hcp technetium; GGA-PBEsol; density: 11.63 g/cc; mean NN distance: 2.685 Å; length of lattice vector a: 2.722 Å; unit-cell parameter c: 4.355 Å; mean distance between the technetium site and the 12 closest atoms: 2.704 Å; vs experiment: density = 11.5 g/cm³ (at STP), a = 2.74, c = 4.398 Å (hexagonal, X-ray diffraction)